First-principles data

formula; symmetry; system; theory; remark; result
HfZrS₂Te₂; -; Bi substitutional on Te (next to 2 Hf and 1 Zr) in a sheet, 8.33% Bi; PBEsol; -; DOS within ~0.4 eV of EF 0.289 states/eV per atom
PdAgF₆; P1̄; Cl substitutional on F (site 1 of 6), 1 in 36; LDA; doubtful: the average over energy may be far from the value at the Fermi level itself, and can even change the other way; DOS within ~0.4 eV of EF 0.597 states/eV per atom
γ-Nb₄N₃; I4/mmm; Sc substitutional on Nb (4-fold site), 1 in 20; HSE06; -; DOS within ~0.4 eV of EF 0.335 states/eV per atom
FrAlGe; P4/nmm; -; r2SCAN-L; doubtful; DOS within ~0.4 eV of EF 0.158 states/eV per atom
lithium borocarbide; P6̄m2; -; PBEsol; -; "DOS within ~0.4 eV of EF 0.057 states/eV per atom; VRH shear modulus G 122.5 GPa; polycrystalline Young's modulus (Hill) 291.4 GPa; elastic stiffness constant C11 649.8 GPa; elastic stiffness constant C12 101.1 GPa; elastic stiffness constant C13 -8.69 GPa"
Pd₃TlH; Pm3̄m; Hg substitutional on Tl, 1 in 7; rMS-RPBEl; doubtful: the average over energy may be far from the value at the Fermi level itself, and can even change the other way; DOS within ~0.4 eV of EF 0.324 states/eV per atom
Mg₃CdTa₂Pd₁₈; I4mm; -; PBEsol; -; "DOS within ~0.4 eV of EF 0.708 states/eV per atom; E_mix (ref. Mg₂TaPd₉ and Cd₂TaPd₉, both P4/mmm) 0.627 meV atom⁻¹"
LaRuGe; P4/nmm; neutral Ru monovacancy, 24-atom cell; r2SCAN; -; DOS within ~0.4 eV of EF 0.712 states/eV per atom
SrMoNiP2; I-4m2; -; optB88-vdW; -; DOS within ~0.4 eV of EF 0.504 states/eV per atom
GeSi₃C; R3̄m; -; PBEsol; -; DOS within ~0.4 eV of EF 0.092 states/eV per atom
Pt₃Al; Pm3̄m; Si substitutional on Pt, 4.17% Si; OFR2; -; DOS within ~0.4 eV of EF 0.408 states/eV per atom
Y₃NbRu₄; P4/mmm; neutral Ru antisite on the Nb site, 32-atom cell; HSEsol; -; DOS within ~0.4 eV of EF 0.436 states/eV per atom
Hf₃Ti₂N₅; I4/mmm; Sn substitutional on Hf (site 2 of 2), 1 in 15; r2SCAN+rVV10; -; DOS within ~0.4 eV of EF 0.371 states/eV per atom
TiAl₆; C2/m; neutral Ti monovacancy, 56-atom cell; HSE06; -; DOS within ~0.4 eV of EF 0.464 states/eV per atom
YNiIn; P31m; Sc substitutional on Y, 1 in 9; HSE03; -; DOS within ~0.4 eV of EF 0.564 states/eV per atom
WAl₅; P6₃22; In substitutional on W, 1 in 8; r2SCAN; -; DOS within ~0.4 eV of EF 0.271 states/eV per atom